compound, space group, system, functional, remark, result
GdAl₂Ge₂, P3̄m1, (101̄1) surface, DFT (r2SCAN), -, surface energy 0.77 J/m²
Y7In8GeTe16, R-3m, (0001) surface, DFT (r2SCAN), -, surface energy 0.15 J/m²
Th3AsSe2, C2/c, -, r²SCAN+rVV10, -, bulk modulus 108 GPa
AgCuHgGeTe4, I-4, -, DFT (r2SCAN), -, volume 30.4 Å³ per atom
Y₃GaO₆, Cmc2₁, -, hybrid DFT (HSE06), -, "least vertical distance from the electrons' band to the next, near its edge, in HSE06, up to 5 eV 0.94 eV"
Bi₁₆O₁₆(CO₃)(SO₃)₇, P1, (011̄) surface, DFT (r2SCAN), may be polar, surface energy 0.58 J/m²
GaAlAsP, I212121, -, hybrid DFT (HSE06), -, "complexity factor of the holes in HSE06 1.8; hole mass in HSE06, in the lightest direction 0.54 mₑ; hole mass in HSE06, in the heaviest direction 0.56 mₑ; least vertical distance from the holes' band to the next, near its edge, in HSE06 0.01 eV; assured complexity factor of the holes in HSE06 1.8; assured density-of-states mass of the holes in HSE06 0.81 mₑ"
WC-type VN, P6̄m2, (213̄1) surface, DFT (r2SCAN), -, surface energy 3.50 J/m²
Sr2AgAl7, P4mm, -, DFT (r2SCAN), -, net moment 0.00 μB per atom
Zr₂GaN, P6₃/mmc, (101̄0) surface, RPBE, -, adsorption energy of O by RPBE -1.96 eV; adsorption energy of CO by RPBE -1.17 eV; adsorption energy of O less that of CO by RPBE -0.80 eV
GaV₃O₉, P2₁/m, -, hybrid DFT (HSE06), -, volume 10.2 Å³ per atom
Mg₄VO₅, R3̄m, (101̄7) surface, r²SCAN+rVV10, -, surface energy 1.57 J/m²
rhombohedral LaAlO3, R-3c, (10-14) surface, DFT (r2SCAN), -, surface energy 1.50 J/m²
Cs₂NaAsBr₆, Fm3̄m, -, r²SCAN+rVV10, -, shear modulus 13 GPa; Young's modulus 32 GPa
CaMg₂Pt, Cmcm, -, r²SCAN+rVV10, -, energy of formation -0.65 eV per atom
Nb₂SiC, P6₃/mmc, spin polarisation off, DFT (r2SCAN), -, volume 13.9 Å³ per atom